AgAl4Ca2Ga3 (C222), germanium-for-gallium substitution (4-fold site), 1 in 9
functional: rMS-RPBEl
DOS within ~0.4 eV of E_F: 0.266 states/eV per atom

HfMn4Ti (F-43m)
functional: r²SCAN
remark: doubtful
DOS within ~0.4 eV of E_F: 0.804 states/eV per atom
near-E_F spin polarization: 45.60 %
largest single-site spin moment (m_max): 1.733 μ_B

Al2C3Ti5 (R-3m), vanadium-for-aluminum substitution, 1 in 8
functional: optPBE-vdW
DOS within ~0.4 eV of E_F: 0.468 states/eV per atom
near-E_F spin polarization: 4.22 %
net spin magnetic moment per cell: 2.182 μ_B
largest single-site spin moment (m_max): 1.462 μ_B

Al3Ca2Ga4Zn (C222), gold-for-gallium substitution (site 2 of 3), 1 in 12
functional: r²SCAN
DOS within ~0.4 eV of E_F: 0.209 states/eV per atom

CCrNNb (R3m), neutral antisite chromium on the niobium sublattice, 28-atom cell
functional: HSE
DOS within ~0.4 eV of E_F: 0.130 states/eV per atom
near-E_F spin polarization: -85.51 %
net spin magnetic moment per cell: 19.01 μ_B
largest single-site spin moment (m_max): 2.553 μ_B

Al12NbTiW2 (Pmmm), neutral aluminum vacancy (site 1 of 6), 32-atom cell
functional: r²SCAN
DOS within ~0.4 eV of E_F: 0.212 states/eV per atom

CdCu2Se2SnTe2 (Fmm2)
functional: GGA-PBEsol
DOS within ~0.4 eV of E_F: 0.151 states/eV per atom

Ag3Co5 (P2/m), neutral cobalt vacancy (site 2 of 3), 32-atom cell
functional: GGA-PBEsol
DOS within ~0.4 eV of E_F: 1.136 states/eV per atom
near-E_F spin polarization: -71.81 %
net spin magnetic moment per cell: 32.34 μ_B
largest single-site spin moment (m_max): 1.801 μ_B

GaMgPd2 (P4/mmm), neutral magnesium vacancy, 32-atom cell
functional: GGA-PBEsol
DOS within ~0.4 eV of E_F: 0.385 states/eV per atom

CoRu2 (P-3m1), iron-for-ruthenium substitution, 1 in 18
functional: r²SCAN+rVV10
DOS within ~0.4 eV of E_F: 1.136 states/eV per atom
near-E_F spin polarization: -17.31 %
largest single-site spin moment (m_max): 2.960 μ_B

Al5Ga (P-3m1), germanium-for-gallium substitution, 1 in 4
functional: PBEsol+D3(BJ)
DOS within ~0.4 eV of E_F: 0.408 states/eV per atom

ZrCrGe (P31m), neutral Zr vacancy, 27-atom cell
functional: r²SCAN+rVV10
DOS within ~0.4 eV of E_F: 0.583 states/eV per atom
near-E_F spin polarization: -19.14 %
net spin magnetic moment per cell: 21.82 μ_B
largest single-site spin moment (m_max): 3.034 μ_B

Pd6YZn5 (Cmmm)
functional: GGA-PBEsol
DOS within ~0.4 eV of E_F: 0.293 states/eV per atom
Voigt–Reuss–Hill shear modulus: 47.10 GPa
modulus of elasticity (Hill average): 127.7 GPa
Poisson's ratio (Voigt–Reuss–Hill average): 0.355
aggregate compressional wave velocity V_P: 4.614 km s⁻¹
shear sound speed (polycrystalline): 2.185 km s⁻¹

Nb2S5Se3W2 (Pm), tellurium-for-selenium substitution (site 1 of 3), 1 in 6
functional: r²SCAN+D3(BJ)
DOS within ~0.4 eV of E_F: 0.486 states/eV per atom

TaNbMo10 (C2/m)
functional: r²SCAN+SOC
DOS within ~0.4 eV of E_F: 0.518 states/eV per atom
enthalpy of mixing ΔH_mix from the P-3m1 end members TaMo5 and NbMo5: 0.092 meV atom⁻¹

AlCaCuZn (R3m)
functional: rev-vdW-DF2
DOS within ~0.4 eV of E_F: 0.429 states/eV per atom

FeNiPt2 (P4/mmm), iridium-for-nickel substitution, 1 in 8
functional: optB88-vdW
DOS within ~0.4 eV of E_F: 1.060 states/eV per atom
near-E_F spin polarization: -46.52 %
net spin magnetic moment per cell: 36.03 μ_B
largest single-site spin moment (m_max): 3.065 μ_B

A15-type GeV3, magnesium-for-germanium substitution, 1 in 8
functional: LDA
DOS within ~0.4 eV of E_F: 1.313 states/eV per atom

Co2Fe3Ni7 (Pmmm), gold-for-nickel substitution (site 4 of 4), 7.14% Au
functional: GGA-PBEsol
DOS within ~0.4 eV of E_F: 0.860 states/eV per atom
near-E_F spin polarization: -56.16 %
net spin magnetic moment per cell: 31.14 μ_B
largest single-site spin moment (m_max): 2.788 μ_B

Co8NbTa2W (P3m1), neutral antisite niobium on the tantalum sublattice (next to 12 Co, 3 Ta and 1 W), 36-atom cell
functional: HSE
remark: doubtful: the cells may be in different spin or electronic states, so their differences needn't come from the stated change
DOS within ~0.4 eV of E_F: 0.473 states/eV per atom
near-E_F spin polarization: -0.31 %
net spin magnetic moment per cell: 55.39 μ_B
largest single-site spin moment (m_max): 2.212 μ_B

In2MgRu (Cmcm), osmium-for-ruthenium substitution, 1 in 6
functional: r²SCAN
DOS within ~0.4 eV of E_F: 0.378 states/eV per atom

Al3Ga2Mg3Pd (P31m), neutral aluminum vacancy, 27-atom cell
functional: rSCAN
DOS within ~0.4 eV of E_F: 0.355 states/eV per atom

Rh2V (Fmmm)
functional: r²SCAN
DOS within ~0.4 eV of E_F: 1.100 states/eV per atom

full-Heusler Fe2MnSi
functional: HSE
DOS within ~0.4 eV of E_F: 0.703 states/eV per atom
near-E_F spin polarization: -62.70 %
largest single-site spin moment (m_max): 3.410 μ_B